## low-density non-crystalline InGaZnO4 (mass density 5.53 g/cm³), 24 In atoms, quenched, defect-free, sample ID 5
HSE06 on r2SCAN geometries results
remark: such values missed their lab check, which had only other elements; a learned potential made the glass
mean size of the quadrupole coupling C_Q of ¹¹⁵In (over all): 213 MHz
mean size of the quadrupole coupling C_Q of ¹¹⁵In (over the 12 bonded to 5 O): 233 MHz
mean size of the quadrupole coupling C_Q of ¹¹⁵In (over the 11 bonded to 6 O): 184 MHz